DFT results

ruthenium metal (P6<sub>3</sub>/mmc), substitutional-interstitial Al-N pair (Al on the Ru site), 96-atom host supercell by DFT-r2SCAN (remark: not checked against measurements; the interaction reaches far, so further shells and periodic images may matter; only an order of magnitude, with no vibrational entropy) => log10 of the equilibrium pairing constant (the pairs' concentration over the product of the lone atoms', all per host atom, in dilute solution at 100 °C) 6.3, log10 of the equilibrium pairing constant (the pairs' concentration over the product of the lone atoms', all per host atom, in dilute solution at 400 °C) 3.9
Ir (Fm-3m), Cl-O pair (Cl off-centre on a vacant Ir site and O off-centre on a vacant Ir site), 108-site supercell by RPBE on rescaled r²SCAN geometries (remark: not checked against measurements; may include binding to the vacancies beside the guests; the two sharing one site, which wasn't tried, may be lower; the interaction reaches far, so further shells and periodic images may matter; only an order of magnitude, with no vibrational entropy) => log10 of the equilibrium pairing constant (the pairs' concentration over the product of the lone atoms', all per host atom, in dilute solution at 100 °C) 22.8, log10 of the equilibrium pairing constant (the pairs' concentration over the product of the lone atoms', all per host atom, in dilute solution at 400 °C) 12.4
cobalt (Fm-3m), F_Co–O_i pair (with F off-center), 108-atom host supercell by PBEsol on rescaled r²SCAN geometries (remark: not checked against measurements; may include binding to the vacancy beside F; the interaction reaches far, so further shells and periodic images may matter; only an order of magnitude, with no vibrational entropy) => log10 of the equilibrium pairing constant (the pairs' concentration over the product of the lone atoms', all per host atom, in dilute solution at 100 °C) 15.7, log10 of the equilibrium pairing constant (the pairs' concentration over the product of the lone atoms', all per host atom, in dilute solution at 400 °C) 8.7
nickel monoaluminide (Pm-3m), interstitial-substitutional H-O pair, with O replacing Ni and displaced from the ideal lattice site,, CsCl structure, 108-atom host supercell by RPBE on rescaled r²SCAN geometries (remark: not checked against measurements; the lone H has another site of nearly the same energy; may include binding to the vacancy beside O; only an order of magnitude, with no vibrational entropy) => log10 of the equilibrium pairing constant (the pairs' concentration over the product of the lone atoms', all per host atom, in dilute solution at 100 °C) 4.6, log10 of the equilibrium pairing constant (the pairs' concentration over the product of the lone atoms', all per host atom, in dilute solution at 400 °C) 2.6
copper dialuminide (I4/mcm), substitutional-interstitial Ru-N pair (Ru on the Cu site), theta-phase crystal structure, 96 atomic sites per supercell by DFT-r2SCAN (remark: not checked against measurements; only an order of magnitude, with no vibrational entropy) => log10 of the equilibrium pairing constant (the pairs' concentration over the product of the lone atoms', all per host atom, in dilute solution at 100 °C) 2.6, log10 of the equilibrium pairing constant (the pairs' concentration over the product of the lone atoms', all per host atom, in dilute solution at 400 °C) 2.1
molybdenum (Im-3m), substitutional-interstitial Si-O pair (Si on the Mo site), 108-atom host supercell by DFT-r2SCAN (remark: not checked against measurements; the interaction reaches far, so further shells and periodic images may matter; only an order of magnitude, with no vibrational entropy) => log10 of the equilibrium pairing constant (the pairs' concentration over the product of the lone atoms', all per host atom, in dilute solution at 100 °C) 12.1, log10 of the equilibrium pairing constant (the pairs' concentration over the product of the lone atoms', all per host atom, in dilute solution at 400 °C) 6.8